Simulation summary

Calculations on a neutral W vacancy in ZrNbW4 (F-43m) (24-atom cell, from the pure elements) with MS-PBEl yield a formation energy of 3.53 eV. With vdW-DF3-opt1, we obtain for Ni substituting for Al in Ti3AlC (R-3m) (1 in 7) a density of states within about 0.4 eV of the Fermi level of 0.686 states/eV per atom. With r²SCAN, we obtain for neutral antisite S on the Se sublattice (SSe) in Rb2Cd2SSe2 (#12) (28-atom cell) a computed widest gap near the Fermi level of 1.749 eV and a computed gap between filled and empty levels of 1.749 eV. With r²SCAN, we obtain for the (0001) surface of HfGe2 (P6222) (11.6 Å film) a surface energy of 1.68 J/m2. With rVV10, we obtain for I substituting for S in Zr2PS2 (R-3m) (1 in 14) a density of states within about 0.4 eV of the Fermi level of 0.349 states/eV per atom. With HISS, we obtain for Ga4Al2AsSb5 (#1) a computed widest gap near the Fermi level of 1.482 eV and a computed gap between filled and empty levels of 1.482 eV. Calculations on a neutral Sn-on-Ta antisite in TaSn2 (I4/mcm) (24-atom cell) with optPBE-vdW yield a density of states within about 0.4 eV of the Fermi level of 0.572 states/eV per atom. With HSE06, we obtain for a (100) slab of ScRu2P2 (#139) (7.9 Å film) a computed band gap of 0.00 eV. With HSE06, we obtain for a (100) slab of Nb8Au (#139) (14.5 Å film) a work function of 3.75 eV. Calculations on a thin (001)-oriented layer of Sc2Zr2N3 (about 11 Å thick (on the ordered crystal's own axes), with Sn for the outermost Zr) with GGA-PBEsol yield a density of states within about 0.2 eV of the Fermi level of 0.365 states/eV per atom. With r²SCAN, we obtain for a (110) slab of WMo2Cr (#216) (8.7 Å film) (remark: doubtful) a net magnetic moment of 0.26 μB/atom. With HSE06, we obtain for In3AlPAs3 (#6) a computed widest gap near the Fermi level of 1.068 eV and a computed gap between filled and empty levels of 1.068 eV. Calculations on a neutral Ba-site vacancy (VBa) in BaCrNiAs2 (#119) (25-atom cell, from the pure elements) with r²SCAN (remark: doubtful) yield a formation energy of 2.83 eV. Calculations on CaLaCuGa (F-43m) with PET-MAD-S 1.6 (machine-learned potential) yield a shear modulus (Hill average) of 23.31 GPa, a Young's modulus (Hill average) of 59.95 GPa, an elastic constant C11 of 69.06 GPa, an elastic constant C12 of 35.42 GPa, an elastic constant C44 of 29.01 GPa and a Poisson's ratio (Hill average) of 0.286. Calculations on Ca substituting for Zn in chalcopyrite ZnSnAs2 (I-42d) (1 in 8) with r²SCAN yield a lattice constant a of 5.932 Å, a lattice constant c of 11.86 Å, a mean distance from the doped site to its 4 nearest neighbours of 2.768 Å and a change in volume per atom of 3.122 %. Calculations on a thin (010)-oriented layer of Bi5Sb7 (about 13 Å thick ({11-20} on the underlying hexagonal axes)) with HSE06 yield a computed band gap of 0.30 eV. With HSE06, we obtain for a neutral Sc-site vacancy (VSc) (next to 2 Ag and 6 Al) in Sc4AgAl3 (#47) (32-atom cell) a density of states within about 0.4 eV of the Fermi level of 0.460 states/eV per atom. With MS1, we obtain for Hf-site Zr (ZrHf) (site 1 of 3) in Hf6TiN7 (#139) (8.33% Zr) a density of states within about 0.4 eV of the Fermi level of 0.325 states/eV per atom. Calculations on vanadium-site Zr (Zr_V) (next to 1 Rh and 13 V) in V7Rh (#139) (1 in 28) with HSE12 yield a density of states within about 0.4 eV of the Fermi level of 0.681 states/eV per atom. With rev-vdW-DF2, we obtain for N-site C (CN) in Hf3Zr6N (#36) (1 in 4) (remark: doubtful: it includes the strain energy of another functional's geometry) a substitution energy of 2.47 eV. With r²SCAN+D3(BJ), we obtain for a neutral Se-site vacancy (VSe) (site 1 of 4) in SnPtSe4 (#164) (48-atom cell) a computed gap between filled and empty levels of 0.000 eV. With GGA-PBEsol, we obtain for Hf3Ni2Si3Ge (#8) a formation energy of -0.80 eV/atom. With GGA-PBEsol, we obtain for the (110) surface of Cs4CrTe4 (I-42m) (21.2 Å film) a net magnetic moment of 0.22 μB/atom. With r²SCAN, we obtain for the (010) surface of BaMnF4 (Cmc21) (15.1 Å film) (remark: not the ground state) an electron affinity of 1.64 eV.